DFT results

crystal & symmetry & functional & formation energy per atom [eV atom⁻¹] \\
\hline
Sr3Sc2Cu2O5Se2 & I4/mmm, no. 139 & PBEsol & -2.5 \\